Within PBEsol, a neutral In antisite on the Cu site in Ag1 Cu4 In1 [F4̄3m] (periodic cell with 24 atoms) is found to have a density of states within about 0.4 eV of the Fermi level of 0.342 states/eV per atom.
Within SOGGA11, Ga substituting for B in Sc2Rh5ZnB2 [P4/mbm] (1 in 8) is found to have a density of states within about 0.4 eV of the Fermi level of 0.380 states/eV per atom.
Mo3ReS4Se4 [Pmm2] was studied in SCAN, where its density of states within about 0.4 eV of the Fermi level equals 0.217 states/eV per atom.
Cu2 O4 Zn1 [R3m] was studied in LDA, where its density of states within about 0.4 eV of the Fermi level equals 0.693 states/eV per atom.
A Sn-on-In substitution in Ca8 In2 Pt1 [P1̄] (1 of 6 replaced) was studied in HSE06, where its density of states within about 0.4 eV of the Fermi level equals 0.537 states/eV per atom.
A neutral O vacancy (site 4 of 5) in NbTi5O12 [C2/m] (36-atom cell) was studied in HSE06, where its density of states within about 0.4 eV of the Fermi level equals 0.313 states/eV per atom.
A Sb-on-As substitution (next to 6 Os and 3 Zr) in As1 Os1 Zr1 [P31m] (1 of 9 replaced) was studied in PBEsol (remark: doubtful: the cells may differ in a second way, such as a distortion that only some of them made, so their differences needn't come from the stated change), where its density of states within about 0.4 eV of the Fermi level equals 0.469 states/eV per atom.
Within PBEsol, Au1 Cu1 Pd7 [Cm] is found to have a density of states within about 0.4 eV of the Fermi level of 1.372 states/eV per atom, a shear modulus (Hill average) of 55.84 GPa, a Young's modulus (Hill average) of 153.1 GPa, a highest zone-centre vibration of the computed cell of 211.2 cm⁻¹, an energy of mixing from Pd7Cu2 and Pd7Au2 in the C2/m structure of -1.215 meV/atom and a Poisson's ratio (Hill average) of 0.370.
Within LDA, Mg1 Y3 Zn4 [R3̄m] is found to have a density of states within about 0.4 eV of the Fermi level of 0.643 states/eV per atom.
Within HSE06, HfTaB4 [P6/mmm] (remark: doubtful) is found to have a density of states within about 0.4 eV of the Fermi level of 0.207 states/eV per atom.
Within PBEsol, a neutral C interstitial defect in Al3 Co1 Cu2 [P3m1] (periodic cell with 54 atoms) is found to have a density of states within about 0.4 eV of the Fermi level of 0.471 states/eV per atom, a spin polarisation near the Fermi level of -10.43 %, a net spin moment of the cell of 3.634 μB and a largest spin moment on one atom of 0.562 μB.
A Sc-on-Ti substitution in L12 TiPd₃ [Pm3̄m] (doped with 11.1% scandium) was studied in r2SCAN (remark: doubtful: the average over energy may be far from the value at the Fermi level itself, and can even change the other way), where its density of states within about 0.4 eV of the Fermi level equals 0.499 states/eV per atom.